With r2SCAN meta-GGA, we obtain for trigonal Ti<sub>2</sub>Nb<sub>2</sub>Cu<sub>3</sub> (P3m1) an electronic density of states near the Fermi level (within about 0.2 eV) of 1.050 states/eV per atom.